First-principles data

ωB97M-V/SMD//B3LYP-D4 predicts that transition state 1 of Si-N bond cleavage in Si(NHSiH3)(NH2)2-NH2, modelling silicon nitride, by HF with HCl in water (3 further explicit waters, etchant at 1 mol/L, its parts already together, associative path; at this point: Si-O forms) has a Si-N Wiberg bond order (bond to the leaving group) of 0.57, an intrinsic atomic orbital (IAO) charge on the Si center of 1.76 e, a q_IAO(leaving N) of -0.79 e and a Wiberg bond index (WBI) for the incipient Si–O bond of 0.13.
r2SCAN-D4/SMD//B3LYP-D4 predicts that the OH⁻/N(CH3)4⁺ etching of the Ge-H bond of the GeH2(GeH3)-H cluster (model for Ge) in water (3 more waters included explicitly, 1 mol dm⁻³ etchant with its components already associated, proceeds directly with no adduct) (remark: this method missed its lab check) has a reactant-complex free energy at 25 °C, referenced to the free reactants of 26.9 kJ mol⁻¹, a ΔG of the intermediate vs. separated reactants (bond broken, new group bound to the center, 25 °C) of 105.5 kJ mol⁻¹ and a ΔG of the product complex vs. separated reactants (25 °C) of 10.6 kJ mol⁻¹.